crystal, space group, system, functional, remark, result
"aqueous conversion of [MoO3(C3H2O4)(H2O)]²⁻ (distorted octahedral, singlet, ligand bound by 2 carboxyl O) to [MoO3(C3H2O4)]²⁻ (trigonal bipyramidal, singlet, ligand bound by 2 carboxyl O)", -, "balanced by liquid water; ligand, in any protonation state: malonate", ωB97M-V/SMD//B3LYP-D4 with no outer waters, not checked against measurements, standard Gibbs energy change at 25 °C -4.7 kJ/mol
initially bare bixbyite In2O3(111) surface after replacement of 3.4 O/nm² with Br (2 Br per O replaced), -, A = 1.78 nm² per surface cell, r²SCAN+rVV10, "a rebuilt layer, which a real surface needn't reach", highest occupied level of the slab's upper half (relative to vacuum) -7.54 eV; lowest unoccupied level of the slab's upper half (relative to vacuum) -4.73 eV
4H-silicon carbide, -, "nearest-neighbor Ti_Si–V_C pair, hk configuration, C(h) and Si(k) sites, total magnetic moment 0 μ_B for q = +2 and 1 μ_B for q = +1", DD-r²SCAN, -, mass-weighted displacement ΔQ between the charge states (+2/+1) 1.35 amu^½ Å; largest displacement of an atom between the charge states (+2/+1) 0.14 Å
diamond cubic Si, Fd-3m, "interstitial Cl, in the growth that favours it most, with chemical potentials relative to the elements of -1.8 eV for Cl", r²SCAN with HSE06 band edges + a hydrogenic model with r²SCAN's band mass, a lower state may be missing; not checked against measurements, formation energy with Fermi level at valence band top (charge 0) 4.43 eV
CoSi2, Fm-3m, "slip by [100] on (001), between atomic planes 1.29 Å apart, under 3% compressive strain along the plane's normal, counting the work against that constant stress", PBEsol on r²SCAN geometries, not checked against measurements, unstable stacking fault energy (also relaxed sideways) 2139 mJ/m²
water-induced Si–O bond scission in aqueous Si(OH)3-OSi(OH)3 (a molecular model of SiO2), -, "+3 explicit H2O, pure H2O, associative", LC-ωPBE-D3(BJ)/SMD//B3LYP-D4, this method missed its lab check; the change with temperature is unreliable, "log10 of the Eyring rate per bond in s⁻¹ (80 °C, in pure water) -0.5; log10 of the Eyring rate per bond in s⁻¹ (160 °C, in pure water) 0.1"
the gas-phase dissociation BMe(NMe2)2⁺ → BMe(NMe2) + NMe2⁺, -, -, ωB97M-V//ωB97X-D3(BJ), "not checked against measurements; a ground state's spin is unsure; the ion is taken intact, though it has a lower isomer", dissociation energy at 0 K 6.00 eV
an extra Ti atom in amorphous Ta50C25N25, -, "relaxed from the largest voids, mean over sites", RPBE on r²SCAN geometries, not checked against measurements; a learned potential made the glass; the glass settled further at some sites, solution energy (against bulk Ti) -1.19 eV
W(110) (clean surface), -, "reaction Zr(NMe2)4 → C8H23N4Zr* + H* (by C-H scission; Zr(NMe2)4 = tetrakis(dimethylamido)zirconium) at a full inhibitor layer of acetic acid (bound by AcOH → C2H3O2* + ½ H2; 7.4 per nm²), less one molecule per cell,, surface cell area 1.48 nm², p = 10 Pa", transition-state theory on rev-vdW-DF2//r²SCAN+rVV10, not checked against measurements; an unconfirmed saddle; with estimated vibrations, Arrhenius activation energy of the reaction from the adsorbed state (250 °C) 1.96 eV; log10 of the rate constant of the reaction from the adsorbed state in s⁻¹ (250 °C) -10.9; log10 of the reaction probability per collision (250 °C) -26.6
fluorinated w-ZnO(10-10) (11.9 F/nm²), -, "reaction Zn* + 2 F* + Si(CH3)3(OCH3)(g) → Zn vacancy + ZnF(OCH3)(g) + SiF(CH3)3(g) at a top Zn atom (originally bonded to 4 F and 1 O), A = 1.34 nm² per surface cell", rev-vdW-DF2//r²SCAN+rVV10, "r2SCAN+rVV10 missed its lab check on which materials etch; the surface is metastable, as it has a lower form", overall reaction energy per atom removed 2.04 eV
"Zn and Si co-doped wurtzite GaN (16.7% and 16.7% of cation sites, respectively)", -, "stress-free, Ga32Zn8Si8N48 SQS supercell, one configuration", r²SCAN+rVV10, the same calculation in HSE06 missed its lab check, calculated band gap (counting any defect levels) 1.7 eV
a-GaZnO (Ga:Zn = 2:1), -, "Ga atom (bonded to 4 O; 3.64 Å from the defect) at interstitial H (charge -1; as a hydroxyl; nearest metals Ga at 2.5 Å, Ga at 2.5 Å, Zn at 2.6 Å, Zn at 2.7 Å and Ga at 3.1 Å)", r2SCAN, "such values missed their lab check; a learned potential made the glass; metals trap two of the electrons, and in HSE06 such forms are almost never as stable as charge +1; includes a lasting rearrangement of the glass", quadrupole coupling C_Q of ⁷¹Ga -18.8 MHz; field-gradient asymmetry η 0.88
a-HfO2 slab with 6.7 surface OH per nm², -, "reaction O-[C3H9Si]* + HfCp2Cl2 → O-Hf(C5H5)2Cl* + [C3H9Si]Cl (HfCp2Cl2 = dichlorobis(cyclopentadienyl)hafnium) at a full inhibitor layer of (dimethylamino)trimethylsilane (bound by SiMe3(NMe2) + H* → SiC3H9* + C2H7N; 2.5 per nm²), slab cell with a surface area of 1.19 nm²", r²SCAN+rVV10, not checked against measurements; a higher saddle may lie on the way; an unconfirmed saddle; one patch of a glass that a learned potential made, transition-state energy (relative to the separated reactants) 2.65 eV; activation barrier (from the adsorbed state) 3.44 eV
gaseous VBr4, -, name: vanadium tetrabromide, ωB97M-V//ωB97X-D3(BJ), "not checked against measurements; unsure, as CCSD(T) disagrees", vertical electron affinity 3.92 eV; adiabatic electron affinity 4.38 eV; anion vertical detachment energy 4.72 eV
rutile GeO2, P42/mnm, "N on O's site next to interstitial H, in its lowest form at each charge", r2SCAN, the supercell may bias an open shell's anisotropy; not checked against measurements, "lowest principal value of the elastic dipole (positive if it expands the crystal) (charge +1, Fermi level at the valence band top) 1.1 eV; middle principal value of the elastic dipole (positive if it expands the crystal) (charge +1, Fermi level at the valence band top) 8.6 eV; highest principal value of the elastic dipole (positive if it expands the crystal) (charge +1, Fermi level at the valence band top) 13.9 eV"
neutral Be atom interacting with a neutral Cs atom in vacuum, -, "sign convention: + for a positive Cs end, state: lowest found", scalar-relativistic r²SCAN, -, dipole moment (0.9 Å apart) 1.39 D; dipole moment (1 Å apart) 1.95 D; dipole moment (1.1 Å apart) 2.54 D; dipole moment (1.2 Å apart) 3.18 D; dipole moment (1.3 Å apart) 3.82 D; dipole moment (1.4 Å apart) 4.41 D